formula  symmetry  functional  bulk modulus [GPa]
Ag₂MgSiTe₄  I4̄2m, no. 121  r²SCAN+rVV10  46
Li2Ni7Ga3  Fmmm  DFT (r2SCAN)  156